AgZn₄ [I4/mmm, tetragonal], neutral zinc vacancy (V_Zn) (next to 12 Zn), 25-atom supercell
functional: r2SCAN+D3(BJ)-ATM
density of states within about 0.4 eV of the Fermi level: 0.252 states/eV per atom

In3Si3PTe8 [P1], middle pair
functional: r2SCAN+D3(BJ)
shortest distance between the two P atoms: 4.244 Å

Cu₂HgGeS₃Se [Cm, monoclinic]
functional: HSE06
calculated widest gap near the Fermi level: 1.022 eV
calculated gap between filled and empty levels: 1.022 eV

Sr2MnTeO6 [I4/m]
functional: PBEsol
remark: not the ground state; without LO-TO splitting
highest zone-center phonon: 575 cm⁻¹

LaSbO4 [I41/a]
functional: HSE06
calculated band gap: 4.59 eV

Cs2InBiI6 [R-3]
functional: HSE06
formation energy: -1.10 eV per atom

Zr₃In [P6₃/mmc, hexagonal], cadmium atom occupying an indium lattice site (Cd_In) (site 2 of 2), 1 of 8 replaced
functional: SOGGA11
density of states within about 0.4 eV of the Fermi level: 0.993 states/eV per atom

CsRbY₂Se₄ (112̄0) surface [P6̄m2, hexagonal], t_film = 6.3 Å
functional: N12-SX
calculated smallest direct gap: 2.499 eV